PBEsol gives Ag4Al3GaSe8 (space group P1) an orientationally averaged effective hole mass (harmonic average) of 0.311 m₀ and a formation energy referenced to the Pna21 phases of AgAlSe2 and AgGaSe2 of 0.654 meV per atom.